{"formula": "hydroxylated α-Al2O3(0001), with 15.3 bridging OH per nm²", "case": "band of the antisymmetric C-H stretch of CH3 bonded to O (4 modes per cell) at the reacting site after the step O-H* + SiPh(OMe)3 → O-SiPh(OMe)2* + MeOH, 1.4 nm² cell", "xc": "r²SCAN+rVV10", "remark": "not checked against measurements; the product may have lower forms", "IR intensity per cell with the field normal to the surface [km/mol]": 16}
{"formula": "α-cristobalite SiO2(101) with 4.9 single silanols per nm²", "case": "band of the umbrella of CH3 bonded to C (one mode per cell) at the reacting site after the step O-MoCl4* + AlEt3 → O-MoEtCl3* + AlEt2Cl (earlier: MoCl5 binds at O-H and loses Cl as HCl), 1.6 nm² cell", "xc": "rev-vdW-DF2", "remark": "not checked against measurements; the product may have lower forms", "IR intensity per cell with the field normal to the surface [km/mol]": 3.9}
{"formula": "Si(100)-(2×1), with one H on each dimer atom", "case": "band of the rock of CH3 bonded to N (the 2nd highest in wavenumber of 3 such; one mode per cell) at the reacting site after the step Si-H* + Mo(NtBu)2(NMe2)2 → Si-Mo(NtBu)2(NMe2)* + HNMe2, 1.2 nm² cell", "xc": "GGA-PBEsol", "remark": "not checked against measurements; the product may have lower forms; rough, from few k-points", "per-cell infrared absorption intensity summed over x and y in the surface plane [km/mol]": 2.6}
{"formula": "hydroxyl-covered (0001) facet of hexagonal-phase La2O3 (10.0 OH/nm²)", "case": "band of the O-H stretch of OH bonded to three La (one mode per cell) at the reacting site after the step O-H* + O-HfCl3* → (O)2HfCl2* + HCl (earlier: HfCl4 binds at O-H and loses Cl as HCl), 1.2 nm² supercell", "xc": "rev-vdW-DF2", "remark": "not checked against measurements; one of several forms of this termination; the product may have lower forms", "IR intensity per cell with the field normal to the surface [km/mol]": 14}
{"formula": "β-Si3N4(0001) with 6.0 OH/nm² and 6.0 NH/nm²", "case": "band of the antisymmetric Hf-N stretch of N bonded to two C and Hf (mixed with the rock of CH3 bonded to N; symmetric N-C stretch of CH3 bonded to N; 2 modes per cell) at the reacting site after the step O-H* + Hf(NMe2)4 → O-Hf(NMe2)3* + HNMe2, 1.5 nm² supercell", "xc": "GGA-PBEsol", "remark": "not checked against measurements; the product may have lower forms", "IR intensity per cell with the field normal to the surface [km/mol]": 0.3}
{"formula": "AlN(10-10) with 1 ML NH2 atop surface Al and 1 ML H atop surface N (one per site)", "case": "band of the scissor of NH2 bonded to Al (the lower in wavenumber of 2 such; 2 modes per cell) at the reacting site after the step N-H* + N-Hf(NH2)3* → (N)2Hf(NH2)2* + NH3 (earlier: HfCl4 binds at N-H and loses Cl as HCl, then NH3 replaces the grafted group's Cl with NH2, releasing HCl (three times)), 0.9 nm² supercell", "xc": "GGA-PBEsol", "remark": "not checked against measurements; the product may have lower forms", "IR intensity per cell with the field normal to the surface [km/mol]": 36}
{"formula": "clean W(110)", "case": "band of the antisymmetric N-C stretch of CH3 bonded to N (mixed with the rock of CH3 bonded to N; the higher in wavenumber of 2 such; one mode per cell) at the reacting site after the step SiMe3(NMe2) → SiMe3* + NMe2*, 1.1 nm² supercell", "xc": "rev-vdW-DF2", "remark": "not checked against measurements; the product may have lower forms", "IR intensity per cell with the field normal to the surface [km/mol]": 0.0}
{"formula": "zinc-blende ZnS(110), with one H2S for each top Zn, a third of them split into SH and H", "case": "band of the rock of CH3 bonded to Si (mixed with the antisymmetric Si-C stretch of CH3 bonded to Si; the 2nd highest in wavenumber of 3 such; 2 modes per cell) at the reacting site after the step S-H* + SiMe3(NMe2) → S-SiMe3* + HNMe2, 1.2 nm² cell", "xc": "r²SCAN+rVV10", "remark": "not checked against measurements; the product may have lower forms", "IR intensity per cell with the field normal to the surface [km/mol]": 5.3}
{"formula": "hydroxylated m-HfO2(001) surface at a bridging OH coverage of 7.6 nm⁻²", "case": "band of the O-H stretch of hydrogen-bonded OH bonded to two Hf (the higher in wavenumber of 2 such; one mode per cell) at the reacting site before the step O-H* + O-HfCl3* → (O)2HfCl2* + HCl (earlier: HfCl4 binds at O-H and loses Cl as HCl; one surface proton had also moved), 1.1 nm² supercell", "xc": "rev-vdW-DF2", "remark": "not checked against measurements", "IR intensity per cell with the field normal to the surface [km/mol]": 3.8}
{"formula": "clean Ir(111)", "case": "band of the Ir-O stretch of O bonded to Ir and Mo (mixed with the Mo-Cl stretch of Cl bonded to Ir and Mo; one mode per cell) at the reacting site after the step MoO2Cl2 → MoOCl2* + O*, 1.0 nm² supercell", "xc": "rev-vdW-DF2", "remark": "not checked against measurements; the product may have lower forms", "IR intensity per cell with the field normal to the surface [km/mol]": 0.5}
{"formula": "θ_O = 0.5 ML on Mo(110), threefold hollow sites, (2×1)", "case": "band of the symmetric N-H stretch of weakly hydrogen-bonded NH2 bonded to two Mo (one mode per cell) at the reacting site after the step NH3 → NH2* + H* (NH3 dissociates at a bond to H), 1.1 nm² supercell", "xc": "GGA-PBEsol", "remark": "not checked against measurements; the product may have lower forms", "IR intensity per cell with the field normal to the surface [km/mol]": 6.0}
{"formula": "clean, 2×1-reconstructed (001) face of germanium", "case": "band of the wag of PH2 bonded to Ge (one mode per cell) at the reacting site after the step PH3(g) → PH2* + H* (at the two atoms of one dimer (bare Ge and bare Ge)), 2.6 nm² supercell", "xc": "rev-vdW-DF2", "remark": "not checked against measurements; the product may have lower forms", "IR intensity per cell with the field normal to the surface [km/mol]": 1.2}
{"formula": "clean Cu(110)", "case": "band of the umbrella of CH3 bonded to N (mixed with the antisymmetric deformation of CH3 bonded to Si; 2 modes per cell) at the reacting site after the step SiMe3(NMe2) → SiMe3* + NMe2*, 1.1 nm² supercell", "xc": "rev-vdW-DF2", "remark": "not checked against measurements; the product may have lower forms", "IR intensity per cell with the field normal to the surface [km/mol]": 0.7}
{"formula": "amorphous InGaZnO4 with a surface OH density of 6.9 nm⁻²", "case": "band of the bend of OH bonded to two Zn (the higher in wavenumber of 2 such; one mode per cell) at the reacting site before the step O-H* + O-ZnEt* → (O)2Zn* + C2H6 (earlier: ZnEt2 binds at O-H and loses Et as C2H6), 1.2 nm² supercell", "xc": "GGA-PBEsol", "remark": "not checked against measurements; one small patch, and a learned potential made the glass; rough, from few k-points", "per-cell infrared absorption intensity summed over x and y in the surface plane [km/mol]": 160}